Computed values

Task: estimate the r²SCAN result for Sc_Y in cubic yttrium oxide [Ia3̄] (charge q = 0, host site Y (CN 6, d(Y–O) = 2.28 Å)) (remark: such values missed their lab check).
Answer: initial-state O 1s binding-energy shift from the perfect crystal (mean over 6 atoms 2.2 Å from the defect's centre) -0.01 eV and initial-state O 1s binding-energy shift from the perfect crystal (mean over 6 atoms 4.3 Å from the defect's centre) 0.02 eV

Q: What does HSE06-D3(BJ) give for the band of the bend of OH bonded to Si (mixed with the motion of the slab's own bonds; Si-O stretch of OH bonded to Si; 2 modes per cell) at the reacting site before the step O-HfCl3* + H2O2 → O-HfCl2(OOH)* + HCl (earlier: HfCl4 binds at O-H and loses Cl as HCl) on SiO₂(101) (α-cristobalite, 4.9 single silanols/nm²) (computational cell 1.6 nm² in area) (remark: not checked against measurements; less sure, as it couples to atoms that were held)?
A: The infrared intensity (per cell, field normal to the surface) is 150 km/mol.

Q: What does HSE06//r²SCAN+rVV10 give for the removal of one surface atom as SiF4(g) on monolayer-H-terminated 4H-SiC(0001̄), one H per surface C atom, after adsorbing 6.1 HF per nm² (periodic surface cell, 0.98 nm² in area) (remark: not checked against measurements; a rebuilt layer, which a real surface needn't reach; an upper bound; on the hexagonally stacked one of this polytype's two terraces)?
A: The removal energy (at the easiest site found, with any ligands taken from the surface) is 2.64 eV.

Q: What does RPBE//rev-vdW-DF2 give for Rh(100): cyclo[CCCH₂CHCCHCHCH]* → cyclo[CCCHCHCCHCHCH]* + H* (remark: not checked against measurements)?
A: The reaction energy (each species adsorbed separately) is 0.18 eV.

Q: What does r²SCAN on HSE06 geometries give for the Nb_Zr–V_O complex in monoclinic zirconia (charge +2, spin 1/2, on the O site with 3 Zr at a mean 2.09 Å, about C1 symmetry, nucleus: O with 3 Zr at 2.07 to 2.11 Å, 3.64 Å from the atom with the most spin) (remark: in a test radical the isotropic part was over 25% off the all-electron value)?
A: The isotropic ¹⁷O hyperfine coupling a is -6.00 MHz and the axial ¹⁷O hyperfine coupling b (A∥ = a + 2b) is -1.61 MHz.

Q: What does HSE give for the C_O–F_O complex in corundum (alumina) (charge 0, spin 1/2, about C1 symmetry, nucleus: O with 4 Al at 1.88 to 1.98 Å, 2.66 Å from the atom with the most spin)?
A: The net p spin on the atom (in its PAW sphere) is 0.030 electrons.

Q: What does r²SCAN+rVV10 give for cation-codoped polar orthorhombic ZrO₂ containing Ca (6.25% of cation sites) and Ta (12.5% of cation sites) (stress-free, one Zr₂₆Ta₄Ca₂O₆₄ SQS, homogeneous ferroelectric reversal along the tetragonal-mediated path) (remark: this method missed its lab check; real films switch at far lower fields)?
A: The intrinsic coercive field from the path's steepest slope (forward) is 9.8 MV/cm and the intrinsic coercive field from the path's steepest slope (backward) is 10.1 MV/cm.

Q: What does r²SCAN+rVV10//rev-vdW-DF2 give for the SiH₄* → SiH₃* + H* reaction on tmm-precovered (2.1 tmm/nm²) RuSi(110) of CsCl type with Ru/Si termination (0.97 nm² cell, tmm: trimethylenemethane) (remark: the same calculation in rev-vdW-DF2 missed its lab check on clean surfaces' barriers)?
A: The reverse activation barrier from the separately adsorbed products is 0.59 eV and the energy of the transition state relative to the gas-phase reactant is -1.39 eV.